[GGA-PBEsol] monoclinic cesium bismuth selenide Cs3Bi7Se12 [Cm], ε = +2% along [100], all other strain components zero: hole mass (harmonic mean over directions) = 0.327 m_e, energy relative to the unstrained cell = 1.705 meV/atom, uniaxial stress, positive in tension = 0.835 GPa
[GGA-PBEsol] trigonal ordered Mg0.25Cd0.25Zn0.5O [P3m1], +0.75% (0001) biaxial strain: hole mass (harmonic mean over directions) = 0.478 m_e, energy relative to the unstrained cell = 0.788 meV/atom, mean in-plane stress, positive in tension = 1.225 GPa
[GGA-PBE] VReSe4, sheet: hole mass (harmonic mean over directions) = 1.491 m_e
[GGA-PBEsol] monoclinic magnesium zirconium tin oxide Mg4ZrSnO8 [P2/m], (001) biaxial strain, ε∥ = +4.5%, ε⊥ = 0 (remark: doubtful): hole mass (harmonic mean over directions) = 2.276 m_e
[mBJ] rhombohedral magnesium scandium gallium oxide Mg2ScGa3O8 [R-3m] (remark: doubtful): hole mass (harmonic mean over directions) = 2.181 m_e
[GGA-PBE] tetragonal strontium metaniobate [P4/mmm] (remark: doubtful): hole mass (harmonic mean over directions) = 1.448 m_e
[optB86b-vdW] ScInO3 [R32], +3% biaxial strain in the (0001) plane: hole mass (harmonic mean over directions) = 2.505 m_e
[PBE+U] tetragonal Zr2TiSiO8 [I-4m2]: hole mass (harmonic mean over directions) = 4.118 m_e
[GGA-PBEsol] cubic Cs2PbGeI6 [Fm-3m], (001) biaxial strain, ε∥ = +3%, ε⊥ = 0: hole mass (harmonic mean over directions) = 0.098 m_e, energy relative to the unstrained cell = 11.54 meV/atom, mean in-plane stress, positive in tension = 1.281 GPa
[DFT-LDA] monoclinic magnesium cadmium tin oxide Mg2Cd3Sn3O8 [C2]: hole mass (harmonic mean over directions) = 0.840 m_e
[GGA-PBEsol] ScIn2AlN4 [P-42m] (remark: doubtful): hole mass (harmonic mean over directions) = 1.512 m_e
[PW91] rhombohedral magnesium nickel oxide MgNiO2 [R-3m], +2.4% (0001) biaxial strain (remark: doubtful): hole mass (harmonic mean over directions) = 4.051 m_e
[GGA-PBEsol] Zr3SiO8 [P2/m]: hole mass (harmonic mean over directions) = 2.040 m_e
[r²SCAN] Tl2BiSbTe4 [C2/m]: hole mass (harmonic mean over directions) = 0.138 m_e
[GGA-PBEsol] trigonal magnesium zinc oxide MgZn5O6 [P3m1], (0001) biaxial strain, ε∥ = +2%, ε⊥ = 0: hole mass (harmonic mean over directions) = 0.547 m_e, mean in-plane stress, positive in tension = 5.962 GPa
[rSCAN] rhombohedral lead tin telluride Pb6SnTe7 [R-3] (remark: doubtful): hole mass (harmonic mean over directions) = 0.094 m_e